Computed values

Within rev-vdW-DF2, the elementary step W(CH₃)₂* + * → W(CH₃)* + CH₃* on W(110) is found to have a TS W···C distance (bond cleavage) of 3.33 Å, a magnitude of the TS imaginary frequency with the slab atoms held fixed of 61 cm-1, a transition-state net Bader charge of the adsorbate of -0.74 e and a ΔE_ZPE‡ for the forward reaction of -0.02 eV.